DFT results

Task: estimate the HSE result for rhombohedral PbB2ZrO6 (R-3, No. 148) (external pressure of 8 GPa).
Answer: theoretical energy band gap 5.27 eV

Task: estimate the HSE result for tetragonal CuMn2InTe4 (I-42m, No. 121).
Answer: theoretical energy band gap 1.87 eV

Q: What does r²SCAN give for orthorhombic TaNbN2 (Imm2, No. 44)?
A: The theoretical energy band gap is 0.00 eV.

Q: What does r2SCAN+SOC give for tetragonal RhAuCd2In2 (P4/mmm, No. 123)?
A: The theoretical energy band gap is 0.00 eV.

Task: estimate the HSE result for K2PdF3Cl (Amm2).
Answer: theoretical energy band gap 3.43 eV

Task: estimate the HSE result for monoclinic SrGeSb2O8 (C2/m, No. 12).
Answer: theoretical energy band gap 3.44 eV

Q: What does M06-SX give for monoclinic PbMg5Se6 (C2/m, No. 12)?
A: The theoretical energy band gap is 2.59 eV.

Q: What does r²SCAN give for VCrCo6 (P-6m2)?
A: The theoretical energy band gap is 0.00 eV.

Q: What does GGA-PBEsol give for trigonal Mn6O (P-31m, No. 162)?
A: The theoretical energy band gap is 0.00 eV.

Q: What does WC give for tetragonal PrAg2Ga2 (I4/mmm, No. 139)?
A: The theoretical energy band gap is 0.00 eV.

Task: estimate the HSE result for TiAl2 (Cmmm) (at 1.5 GPa).
Answer: theoretical energy band gap 0.00 eV

Q: What does GGA-PBEsol give for rhombohedral AuTePSe (R3m, No. 160)?
A: The theoretical energy band gap is 0.00 eV.

Q: What does MS0 give for In2Au2Sn (P3m1)?
A: The theoretical energy band gap is 0.00 eV.

Q: What does GW (G0W0 from PBE) give for trigonal WTeO6 (P3, No. 143)?
A: The theoretical energy band gap is 3.43 eV.

Q: What does HSE give for TiVCr2N4 (Pmm2) (at 3 GPa) (remark: doubtful)?
A: The theoretical energy band gap is 0.00 eV.

Task: estimate the GGA-PBEsol result for rhombohedral Na2ZrSeO6 (R-3, No. 148) ((0001)-plane biaxial strain: -2%).
Answer: theoretical energy band gap 1.92 eV